Simulation summary

Task: estimate the r²SCAN+rVV10 result for Bi9Pb8Te9(010) (Amm2, orthorhombic).
Answer: surface energy 0.26 J m-2

Task: estimate the r2SCAN meta-GGA result for Sc6V24C25 (Cm).
Answer: ρ 5.24 g/cm3, energy relative to competing phases 20 meV per atom, cohesion energy 6.58 eV per atom and N(EF) 0.37 per eV per atom

Task: estimate the r²SCAN+rVV10 result for As8GeTi9 (P-6m2, hexagonal).
Answer: bulk modulus K 128 GPa

Task: estimate the r²SCAN+rVV10 result for MoO13Ti4Zr (C2/m, monoclinic).
Answer: formation energy per atom -3.13 eV per atom